DFT results

Formula  Case  Method  Remark  Result
amorphous Si3N4 with 4.3 NH2 and 4.3 NH per nm²  Mo(CO)6 adsorbed on a full inhibitor layer of benzotriazole (bound by benzotriazole + NH2* → C6H4N3* + NH3; 3.4 per nm²), less one molecule per cell,, 1.16 nm² cell  transition-state theory on ωB97M-V//r2SCAN+rVV10  not checked against measurements; one patch of a glass that a learned potential made; the slab has a lower form; with estimated vibrations  Arrhenius activation energy of molecular desorption (250 °C) 0.67 eV; log10 of the rate constant of molecular desorption in s⁻¹ (150 °C) 8.5; log10 of the rate constant of molecular desorption in s⁻¹ (250 °C) 10.0; log10 of the rate constant of molecular desorption in s⁻¹ (350 °C) 11.0
bare W(110)  bis(tert-butylimido)bis(dimethylamido)molybdenum adsorbed on a full inhibitor layer of butanethiol (bound by BuSH → C4H9* + S* + ½ H2; 2.7 per nm²), less one molecule per cell,, 1.48 nm² cell  transition-state theory on optB88-vdW//r2SCAN+rVV10  not checked against measurements; with estimated vibrations  Arrhenius activation energy of molecular desorption (250 °C) 1.18 eV; log10 of the rate constant of molecular desorption in s⁻¹ (150 °C) 5.7; log10 of the rate constant of molecular desorption in s⁻¹ (250 °C) 8.4; log10 of the rate constant of molecular desorption in s⁻¹ (350 °C) 10.2
amorphous SiO2 surface bearing 4.1 OH groups per nm²  tetrakis(tert-butoxo)hafnium adsorbed on a full inhibitor layer of (dimethylamino)trimethylsilane (bound by SiMe3(NMe2) + H* → SiC3H9* + C2H7N; 2.8 per nm²), less one molecule per cell,, 1.45 nm² cell  transition-state theory on optB88-vdW//r2SCAN+rVV10  not checked against measurements; one patch of a glass that a learned potential made; the slab has a lower form; with estimated vibrations  Arrhenius activation energy of molecular desorption (250 °C) 1.27 eV; log10 of the rate constant of molecular desorption in s⁻¹ (150 °C) 5.7; log10 of the rate constant of molecular desorption in s⁻¹ (250 °C) 8.6; log10 of the rate constant of molecular desorption in s⁻¹ (350 °C) 10.6
amorphous Al2O3 with 7.2 OH per nm²  2,2,6,6-tetramethyl-3,5-heptanedione (enol) adsorbed, 2.22 nm² cell  transition-state theory on ωB97M-V//r2SCAN+rVV10  not checked against measurements; one patch of a glass that a learned potential made; the slab has a lower form  Arrhenius activation energy of molecular desorption (250 °C) 1.45 eV; log10 of the rate constant of molecular desorption in s⁻¹ (150 °C) 1.5; log10 of the rate constant of molecular desorption in s⁻¹ (250 °C) 4.8; log10 of the rate constant of molecular desorption in s⁻¹ (350 °C) 7.0; log10 of the rate constant of molecular desorption in s⁻¹ (450 °C) 8.6